Computed values

| Formula | Case | Functional | Remark | Initial-state O 1s core-level shift (CLS) from the mean O binding energy in the defect-free film [eV] | Initial-state O 1s core-level binding energy shift relative to the same atom in the defect-free structure [eV] |
|---|---|---|---|---|---|
| InGaZnO₄ (amorphous, quench rate = 3 K/ps) | O atom (bonded to 1 In, 1 Ga and 1 Zn; 3.34 Å from the defect) at interstitial H (charge -1; as H on metal; nearest metals Zn at 1.8 Å, In at 2.0 Å, In at 2.4 Å, Ga at 2.7 Å and Ga at 2.7 Å) | r2SCAN | not checked against measurements; a learned potential made the glass; usually not the lowest form at this charge; without the cell's charged background, about 0.2 eV higher per unit of positive charge; with the core hole its sign may differ | -0.34 | -0.07 |